When atomic C adsorbed on Rh(211) precovered with 5.6 C per nm² (1.07 nm² cell) is calculated with rev-vdW-DF2 (remark: the layer has a lower arrangement that the search missed), the net Bader charge on the adsorbate is -0.49 e, the work function change on adsorption is 0.13 eV and the highest harmonic wavenumber of the adsorbate is 614 cm-1.